DFT results

BiSbU (P4/nmm), +3.6% biaxial strain in the (001) plane; PET-OMat-S (machine-learned potential); volume 30.4 Å³ per atom
AsGa2Te (P63/mmc); MACE-MPA-0 (machine-learned potential); bulk modulus 58 GPa
FeO4Y2 (I4/mmm), at 6 GPa; PBEsol; net magnetic moment 0.36 μB per atom
Hf3TiFe8 (R3m); PBEsol (remark: doubtful); transverse speed of sound in a polycrystal 2.825 km/s; elastic Debye temperature 396.8 K
O4S3Y4 (Amm2), at 1.5 GPa; PBEsol; calculated smallest direct gap 1.992 eV
CoCr (Pnma), at 5 GPa; PBEsol; density of states within about 0.2 eV of the Fermi level 1.138 states/eV per atom
Co6Nb7 μ phase, +1% uniaxial strain along [1-100]; PBEsol; volume 13.9 Å³ per atom
Cl2HgPb2Se2 (C2/m); HSE06 (remark: doubtful: it relaxed to a cell whose proportions differ from the given one's by over 8%); calculated band gap 2.58 eV
TeZn (P42/mnm), +3% shear strain between [110] and [001]; Hartree-Fock; calculated smallest direct gap 8.255 eV [measured: unstrained TeZn (F-43m): band gap 2.26 eV (bulk)]
Mg3S2Se4Zn3 (P3m1), at 1 GPa; PBEsol; volume 22.7 Å³ per atom
Co2Ga4IrPd (C2/m), R-3m order; r²SCAN; volume 13.2 Å³ per atom
FeMn (P4/nmm); PBEsol (remark: doubtful); density of states within about 0.2 eV of the Fermi level 1.318 states/eV per atom; spin polarisation near the Fermi level 48.61 %; largest spin moment on one atom 2.131 μB
BrCl2IMn2 (R3m), +1% uniaxial strain along [0001], other dimensions held; r2SCAN+rVV10; net magnetic moment 1.67 μB per atom
CoIn2Ni2 (I4mm); PET-OMat-S (machine-learned potential); elastic constant C44 67.47 GPa; Poisson's ratio (Hill average) 0.366
Ag5Al3 (C2/m); r²SCAN; lattice constant a 11.98 Å; lattice constant b 2.919 Å; lattice constant c 9.489 Å; density 7.817 g/cm³; mean distance to the nearest neighbour 2.757 Å; β of the conventional cell 127.5 °
PuOs2Ge2 (I4/mmm); r²SCAN; net magnetic moment 1.10 μB per atom